First-principles data

r2SCAN+U+rVV10 fit to orders, mean field run on Tl2CoMnCl6 in P4/mmm finished: mean-field Néel temperature T_N from energy mapping = 259 K